DFT results

We ran r2SCAN+rVV10 on the reaction Si-O + NH3 → Si-NH2 + H-O of one molecule with one Si-O bond in La2Si2O7 with an amorphous structure (at one 1.71 Å bond picked as typical, with the attacked Si bonded to 4 O, and the leaving O to 2 Si and 1 La at angles of 88° and 127° to the bond, in the product) (remark: a learned potential made the glass; other bonds change too) and found that its Si–O distance for the scissile bond (attacked to departing atom) is 2.99 Å, its Si–N distance (attacked atom to the molecule's N) is 1.79 Å, its N–H distance (N from the molecule, H the transferred atom) is 3.56 Å and its distance between the leaving-group oxygen and the transferring hydrogen is 1.05 Å.
We ran r2SCAN+rVV10 on the reaction Si-O + H2O → Si-OH + H-O of one molecule with one Si-O bond in TiSi2O6 with an amorphous structure (at one 1.66 Å bond picked for a low transition state, with the attacked Si bonded to 4 O, and the leaving O to 1 Si and 1 Ti at an angle of 142° to the bond, with the molecule beside it, before it reacts) (remark: a learned potential made the glass; other bonds change too) and found that its Si–O distance for the scissile bond (attacked to departing atom) is 1.73 Å, its Si–O distance (attacked atom to the molecule's O) is 1.84 Å, its O–H distance (O from the molecule, H the transferred atom) is 0.99 Å and its distance between the leaving-group oxygen and the transferring hydrogen is 2.26 Å.
When the reaction Si-O + H2 → Si-H + H-O of one molecule with one Si-O bond in a-SiO2 (normal density, bond-switching model) (at one 1.62 Å bond picked as typical, with the attacked Si bonded to 4 O, and the leaving O to 2 Si at an angle of 127° to the bond, in the product) is calculated with r2SCAN+rVV10 (remark: the glass is a bond-switching model), the Si–O distance for the scissile bond (attacked to departing atom) is 3.28 Å, the distance from the molecule-derived attacking H to the attacked Si site is 1.46 Å, the H–H separation between the attacking and transferring atoms of the molecule is 2.27 Å and the distance between the leaving-group oxygen and the transferring hydrogen is 0.97 Å.
When the reaction Si-O + HCl → Si-Cl + H-O of one molecule with one Si-O bond in amorphous Si4O5N2 (at one 1.63 Å bond picked for a low transition state, with the attacked Si bonded to 3 O and 1 N, and the leaving O to 2 Si at an angle of 131° to the bond, with the molecule beside it, before it reacts) is calculated with r2SCAN+rVV10 (remark: a learned potential made the glass), the Si–O distance for the scissile bond (attacked to departing atom) is 1.63 Å, the Si–Cl distance (attacked atom to the molecule's Cl) is 3.74 Å, the Cl–H distance (Cl from the molecule, H the transferred atom) is 1.30 Å and the distance between the leaving-group oxygen and the transferring hydrogen is 3.44 Å.